{"formula": "Y6AsN2S2", "sg": "C2/m", "xc": "r²SCAN", "states at the Fermi level per eV per atom of its element (Y 4d)": 0.59, "states at the Fermi level per eV per atom of its element (As 4s)": 0.002, "states at the Fermi level per eV per atom of its element (As 4p)": 0.083, "states at the Fermi level per eV per atom of its element (N 2p)": 0.086, "states at the Fermi level per eV per atom of its element (S 3p)": 0.054}
{"formula": "BaRu2C2", "sg": "Fddd", "xc": "r²SCAN", "states at the Fermi level per eV per atom of its element (Ba 5d)": 0.17, "states at the Fermi level per eV per atom of its element (Ru 4d)": 0.31, "states at the Fermi level per eV per atom of its element (C 2p)": 0.12}
{"formula": "Mg4HfPd15", "sg": "P4/mmm", "xc": "r²SCAN", "states at the Fermi level per eV per atom of its element (Hf 5d)": 0.48, "states at the Fermi level per eV per atom of its element (Pd 4d)": 0.82}
{"formula": "HfPdPt", "sg": "I4mm", "xc": "r²SCAN", "states at the Fermi level per eV per atom of its element (Hf 5d)": 0.84, "states at the Fermi level per eV per atom of its element (Pd 4d)": 0.13, "states at the Fermi level per eV per atom of its element (Pt 5d)": 0.18}